Simulation summary

formula	space group	theory	volume [Å³/atom]
Nb5V	Cmmm	hybrid DFT (HSE06)	17
VW2NbSi8	P4/mmm	DFT (r2SCAN)	13